First-principles data

crystal  symmetry  case  functional  remark  result
Mg3Cd3Pt4Au2  I4/mmm  -  rev-vdW-DF2  doubtful: it includes the strain energy of another functional's geometry  formation energy -0.52 eV per atom
monoclinic Ag$_2$Al$_2$S$_3$Te  #5  -  HSE06  -  electron effective mass 0.22 mₑ
LiMgRhH6  F-43m  -  mBEEF  -  electron effective mass 0.52 mₑ
monoclinic Cu$_2$CdSiSSe$_3$  #8  uniaxially strained by +1.6% along [100]  r²SCAN  without LO-TO splitting  highest phonon wavenumber at q = 0 (without LO–TO splitting) 456 cm^-1
monoclinic Cd$_4$As$_3$P$_5$  #3  -  LDA  -  computed energy band gap 0.57 eV
orthorhombic ZrMoGe$_4$  #65  -  r²SCAN  -  electron-phonon mass enhancement parameter λ 0.458; mean free path of electrons at 300 K 6.997 nm
tetragonal YTiPt  #129  fixed YScPt cell  PBEsol  -  e-ph resistivity at 300 K (I ∥ ab) 51.38 micro-ohm cm; e-ph resistivity at 300 K (I ∥ c) 101.3 micro-ohm cm; electron-phonon mass enhancement parameter λ 0.539; mean free path of electrons at 300 K 2.589 nm
triclinic RbScGeBr$_3$Cl$_3$  #1  -  mBEEF  -  RbScGeCl$_6$–RbScGeBr$_6$ mixing energy (P312 endmembers as reference) -1.798 meV/atom